| formula | space group | system | method | remark | result | measured |
|---|---|---|---|---|---|---|
| Al1 Co3 Ni4 | P2/m | - | PBEsol | - | DOS within ~0.2 eV of E_F 1.186 states/eV per atom; spin polarisation in the vicinity of the Fermi level -66.17 %; maximum atom-resolved spin moment 1.468 μ_B | - |
| As1 Ga1 In4 P4 | R3m | - | PET-MAD-S 1.6 (machine-learned potential) | without LO-TO splitting | maximum zone-center phonon frequency (no LO-TO splitting) 359 cm-1 | - |
| Ga1 La2 Te1 | R-3m | - | r2SCAN | - | second-order elastic constant C13 42.24 GPa; second-order elastic constant C33 86.54 GPa; second-order elastic constant C44 42.34 GPa; Poisson's ratio (Hill) 0.314; polycrystalline longitudinal sound velocity 3.691 km s⁻¹; transverse sound velocity v_t of the polycrystalline aggregate 1.923 km s⁻¹ | - |
| NaHg | R-3m | - | r2SCAN | - | enthalpy of formation -0.18 eV/atom | NaHg (Cmcm): formation enthalpy -43 kJ/mol (298 K) |
| Ta1 W2 | Fd-3m | - | r²SCAN-L | - | DOS within ~0.2 eV of E_F 0.840 states/eV per atom | - |
| Ga3 Mn2 | P-3m1 | FM spin arrangement | PBEsol | - | calculated bandgap energy 0.00 eV | - |
| Co3 Nb2 Ru1 | R-3m | (0001)-plane biaxial strain: +1.5% | rVV10 | - | DOS within ~0.2 eV of E_F 1.563 states/eV per atom | - |
| L12 Pt3Ge | Pm-3m | - | rVV10 | - | DOS within ~0.2 eV of E_F 0.421 states/eV per atom; ⟨v_F⟩ 3.064 10⁵ m/s; G_VRH 41.13 GPa; VRH Young's modulus 114.9 GPa; second-order elastic constant C11 227.7 GPa; second-order elastic constant C12 163.4 GPa | - |
| Co1 Fe3 Ni2 Pt2 | Pmmm | uniaxial strain ∥ [100]: +1.5% | MACE-MPA-0 (machine-learned potential) | - | average volume per atom 12.8 A^3/atom | - |
| Cs1 H1 Sb1 | C2/m | - | PET-MAD-S 1.6 (machine-learned potential) | - | enthalpy of formation -0.34 eV/atom | - |
| Ag2 Mn1 Sb2 Se6 | C2 | C2 ordering, 67% unlike pairs | PBEsol | - | average volume per atom 22.8 A^3/atom | - |
| S1 Sb3 Sc1 Se4 Te1 | Pm | at 4.5 GPa | rev-vdW-DF2 | doubtful: the gap is so narrow that the bands may be crossed or inverted | calculated direct gap E_g,dir 0.393 eV | - |
| Pb2 S1 Sn4 Te5 | P3m1 | uniaxial strain ∥ [11-20]: -3% | HSE06 | - | lattice parameter along the a axis 4.525 angstrom; c lattice constant 22.11 angstrom; volumetric mass density 6.816 g cm⁻³; nearest-neighbor distance averaged over all atoms 2.995 angstrom; shortest center-to-vertex distance in the S coordination polyhedron 2.761 angstrom; distance from S to its farthest first-shell neighbor 3.332 angstrom | - |
| Cs2Ag2HfSe4 | C222 | - | r2SCAN | - | enthalpy of formation -1.17 eV/atom | - |
| Cd1 Te2 Zn1 | P3m1 | - | HSE06@PBE | - | calculated direct gap E_g,dir 1.573 eV | - |
| Ge1 Nb2 Ti1 | Cmcm | - | HSE06 | - | elastic-constant Debye temperature T_D 302.9 K | - |